reactant complex of the gas-phase insertion SiH(N(CH3)2)3 + SiCl2 → CH3N(CH3)Si(N(CH3)2)(SiHCl2)N(CH3)CH3, multiplicity = 1
functional: ωB97X-D3(BJ)
Si-H distance (bond that the reaction breaks): 1.47 Å
Si-H Mayer bond order (bond that the reaction breaks): 1.01
Si-Si distance (bond that the reaction forms): 3.10 Å
Si-Si Mayer bond order (bond that the reaction forms): 0.00
Si-H distance (bond that the reaction forms): 3.67 Å
Si-H Mayer bond order (bond that the reaction forms): 0.00

intermediate in the aqueous cleavage of the Si-H bond of SiH(SiH3)F-H (a cluster model of silicon) by F⁻, 3 further explicit waters, etchant at 1 mol/L, associative path; at this point: adduct
functional: B3LYP-D4/C-PCM
Si-H distance (bond to the leaving group): 1.485 Å

first transition state in the aqueous cleavage of the Si-H bond of Si(OH)-H on an edge of a ten-atom cage cut from silicon and capped with H, as on a (100) face (a cluster model of silicon) by NH2O⁻, 3 further explicit waters, etchant at 1 mol/L, associative path; at this point: Si-O forms and H transfer
functional: B3LYP-D4/C-PCM
Si-H distance (bond to the leaving group): 1.489 Å
magnitude of the imaginary frequency: 129 cm-1
Si-O distance (forming bond): 2.478 Å
angle between the forming bond and the bond to the leaving group: 81 degrees